SrPdGa4 in Cmcm by r²SCAN → nearest neighbours (Pd–Ga) 2.46 Å, nearest neighbours (Ga–Ga) 2.63 Å, nearest neighbours (Sr–Ga) 3.03 Å
Nb2VRu in P4/mmm by r²SCAN → nearest neighbours (Nb–Ru) 2.73 Å, nearest neighbours (Nb–V) 2.73 Å
CsAgMnTe2 in Cmme by r²SCAN+rVV10 → nearest neighbours (Ag–Te) 2.63 Å, nearest neighbours (Mn–Te) 2.74 Å, nearest neighbours (Cs–Te) 3.87 Å
Sr2Rh4InSn3 in P-4m2 by r²SCAN → nearest neighbours (Rh–Sn) 2.63 Å, nearest neighbours (Rh–In) 2.68 Å, nearest neighbours (Sr–Sn) 3.45 Å